{"formula": "low-cristobalite SiO2(101) (single-silanol coverage: 4.9 nm⁻²)", "case": "band of the O-H stretch of weakly hydrogen-bonded OH bonded to Si (the higher in wavenumber of 2 such; 2 modes per cell) at the reacting site before the step O-H* + SiMe2(NMe2)2 → O-SiMe(NMe2)2* + CH4, supercell cross-section 1.6 nm²", "xc": "r²SCAN+rVV10", "remark": "such values missed their lab check in r2SCAN+rVV10; rough for a hydrogen-bonded group", "ν_anh (Morse estimate) [cm-1]": 3582}
{"formula": "hydroxylated α-Al2O3(0001) surface with 15.3 bridging OH groups per nm²", "case": "band of the O-H stretch of hydrogen-bonded OH bonded to two Al (the lower in wavenumber of 2 such; 2 modes per cell) at the reacting site before the step O-SiMe3* + TiCl4 → O-TiCl3* + SiMe3Cl (earlier: SiMe3(NMe2) binds at O-H and loses NMe2 as HNMe2), supercell cross-section 1.4 nm²", "xc": "r²SCAN+rVV10", "remark": "such values missed their lab check in r2SCAN+rVV10; rough for a hydrogen-bonded group", "ν_anh (Morse estimate) [cm-1]": 3381}
{"formula": "hydroxylated (0001) surface of hexagonal La2O3 with 10.0 OH groups per square nanometer", "case": "band of the O-H stretch of weakly hydrogen-bonded OH bonded to Hf and two La (one mode per cell) at the reacting site after the step O-HfCl3* + H2O → O-HfCl2(OH)* + HCl (earlier: HfCl4 binds at O-H and loses Cl as HCl), supercell cross-section 1.2 nm²", "xc": "r²SCAN+rVV10", "remark": "such values missed their lab check in r2SCAN+rVV10; one of several forms of this termination; the product may have lower forms; rough for a hydrogen-bonded group", "ν_anh (Morse estimate) [cm-1]": 3521}
{"formula": "4H-SiC(0001):OH (1 OH per top Si)", "case": "band of the O-H stretch of hydrogen-bonded OH bonded to Si (7 modes per cell) at the reacting site before the step O-H* + Hf(NMe2)4 → O-Hf(NMe2)3* + HNMe2, supercell cross-section 1.0 nm²", "xc": "r²SCAN+rVV10", "remark": "an idealized termination; rough for a hydrogen-bonded group", "ν_anh (Morse estimate) [cm-1]": 3444}
{"formula": "(10-10) surface of AlN with one OH group bonded to each outermost aluminum and one hydrogen atom to each outermost nitrogen", "case": "band of the O-H stretch of hydrogen-bonded OH bonded to Al (one mode per cell) at the reacting site after the step O-H* + SiMe3(NMe2) → O-SiMe3* + HNMe2, supercell cross-section 0.9 nm²", "xc": "r²SCAN+rVV10", "remark": "the product may have lower forms; rough for a hydrogen-bonded group", "ν_anh (Morse estimate) [cm-1]": 3489}